compound  case  functional  remark  result
monoclinic HfO2(010) film contacted on both sides by Mo(110)  O atom (bonded to 4 Hf at 2.10 to 2.33 Å; 2.4 Å from the defect's centre; 4.1 Å into the monoclinic HfO2(010) from the electrode's outer plane) at H on O's site (1.8 Å into the monoclinic HfO2(010) from the electrode's outer plane) in a stack  r2SCAN ΔSCF  atoms' shifts narrowly missed their lab check; one small model of the interface; atoms move off their sites; the shift's zero is unsure by a few tenths of an eV  core-level O 1s binding-energy shift (relative to the mean line 3 to 5.5 Å from the metal in the monoclinic HfO2(010) without the defect) 0.06 eV
bare h-La2O3(0001)  O atom (bonded to H and C, and to La of the surface; donating an H bond to O) of intact adsorbed acetylacetone (enol), adsorbate coverage of 0.83 per nm²  PBEsol ΔSCF on r2SCAN+rVV10 geometries  its lab check passed, but had no case like this; the substrate's O line converged slowly; at best metastable, as a reacted form is lower; a little less sure, as it converged slowly  core-level O 1s binding-energy shift (relative to the substrate's own line) 3.30 eV
aminated m-HfO2(001) with 3.8 bridging NH2/nm² and 3.8 bridging OH/nm²  O atom (bonded to H and C; donating an H bond to O) of intact adsorbed hexafluoroacetylacetone (enol), adsorbate coverage of 0.95 per nm²  HSE06 ΔSCF on r2SCAN+rVV10 geometries  not checked against measurements; the surface is metastable, as it has a lower form; at best metastable, as a reacted form is lower; a bond of the surface opens  core-level O 1s binding-energy shift (relative to O bonded to H and C in gaseous Hhfac) -2.98 eV
amorphous InZnO_x (In/Zn = 1/2)  O atom (neighbours Zn at 1.94 Å (which has 5 O), Zn at 1.97 Å (4 O), Zn at 1.97 Å (5 O), Zn at 2.02 Å (4 O); 2.39 Å from the defect) at interstitial H (charge -1; as H on metal; nearest metals Zn at 1.7 Å, Zn at 1.7 Å, Zn at 2.6 Å, Zn at 2.7 Å and Zn at 2.9 Å)  HSE06 ΔSCF on r2SCAN geometries  not checked against measurements; a learned potential made the glass; usually not the lowest form at this charge; includes a lasting rearrangement of the glass; without the cell's charged background, about 0.2 eV higher per unit of positive charge  core-level O 1s binding-energy shift (relative to its element's mean in the defect-free film) -0.57 eV